Calculated properties

## a shorted capacitor of tetragonal (P4mm) BaTiO3 (001) between RuO2-ended SrRuO3(001) electrodes, 21 cation planes thick, ending in BaO, cubic perovskite SrRuO3 strained to fit the film, abrupt single-domain model
r²SCAN+rVV10 results
remark: not checked against measurements; sensitive to spin; a band edge is near the Fermi level in r2SCAN+rVV10, so carriers may spill into the film
out-of-plane electric field E_z inside the film (negative if antiparallel to P): -2.1 MV/cm

## a shorted capacitor of polar (Pca21) Hf0.5Zr0.5O2 (001) between W(110) electrodes, 8 cation planes thick, ordered alloy, at -2% biaxial strain, bcc W strained to fit the film, abrupt single-domain model, polarization counted from cubic fluorite
LDA on r²SCAN+rVV10 geometries results
remark: not checked against measurements
out-of-plane electric field E_z inside the film (negative if antiparallel to P): 1.1 MV/cm

## short-circuited Mo(110)/Hf₀.₅Zr₀.₅O₂(001)/Mo(110) capacitor with a polar Pca2_1 film, 8 cation planes thick, ordered alloy, bcc Mo strained to fit the film, abrupt single-domain model, polarization counted from cubic fluorite, with Nb in place of all the outermost cations and 1/2 O added for each outermost cation at its top interface, polarized toward the top interface
LDA on r²SCAN+rVV10 geometries results
remark: not checked against measurements
out-of-plane electric field E_z inside the film (negative if antiparallel to P): -0.1 MV/cm

## Pt(001)/P4mm-PbTiO₃(001)/Pt(001) junction in short circuit, 17 cation planes thick, ending in PbO, at -1% biaxial strain, fcc Pt strained to fit the film, abrupt single-domain model
LDA on r²SCAN+rVV10 geometries results
remark: not checked against measurements
out-of-plane electric field E_z inside the film (negative if antiparallel to P): -1.2 MV/cm